Calculations on WMo2Co in R-3m with DFT-PBEsol yield a net magnetization of 0.21 μB/atom.
With WC, we obtain for Ni3Ag in Pmm2 a net magnetization of 0.41 μB/atom.
With DFT-PBEsol, we obtain for Fe6CoPt2Ni in P4mm a net magnetization of 1.92 μB/atom.
Calculations on YTiF6 in Fm-3m (+0.5% biaxial strain in the (110) plane) with DFT-HSE06 yield a net magnetization of 0.12 μB/atom.
Calculations on CrAs2 (chromium diarsenide) in Pnnm (spins up-down-up-down) with DFT (LDA) yield a net magnetization of 0.00 μB/atom.
Calculations on SmAlH6 in R-3m with WC yield a net magnetization of 0.62 μB/atom.
With optB88-vdW, we obtain for Mo3Co2Cu3 in R32 (on the lattice of Mo3Ir2Cu3) a net magnetization of 0.13 μB/atom.
With DFT-r2SCAN, we obtain for V6AlGa in P-4m2 (-1% biaxial strain in the (001) plane) a net magnetization of 0.38 μB/atom.
Calculations on Nd2CuO4 (neodymium cuprate) in I4/mmm (at 3 GPa) with DFT-PBEsol yield a net magnetization of 0.80 μB/atom.
With rev-vdW-DF2, we obtain for CrMnSe4 in C2/m a net magnetization of 0.86 μB/atom.
Calculations on V4Nb2MoWS16 in Amm2 with rVV10 yield a net magnetization of 0.16 μB/atom.
With DFT-PBEsol, we obtain for Mg4La2NdPd4 in Immm a net magnetization of 0.34 μB/atom.